1. S on one Ti site 4.2 Å below the TiN(100) surface: rev-vdW-DF2 (remark: this method missed its lab check on pure metals) substitution energy (S taken from gaseous H2S minus H2, Ti returned to solid Ti) 7.61 eV